| Compound | Symmetry | Theory | Remark | Result |
|---|---|---|---|---|
| MgSn3PbSe5 | Cm, no. 8 | HSE06 | - | Pb–neighbour distance averaged over the 6 closest atoms 3.068 Å; Sn–neighbour distance averaged over the 6 closest atoms 3.024 Å |
| SnPbCd8Se2Te8 | Cmmm | PBEsol | - | Pb–neighbour distance averaged over the 6 closest atoms 3.038 Å |
| Fe6In2Sn3Pb | Imm2, no. 44 | r2SCAN | not the ground state | Pb–neighbour distance averaged over the 6 closest atoms 2.765 Å |
| CdPbS2 | C2/m, no. 12 | HSE06 | - | Pb–neighbour distance averaged over the 6 closest atoms 2.943 Å; Cd–neighbour distance averaged over the 6 closest atoms 2.790 Å |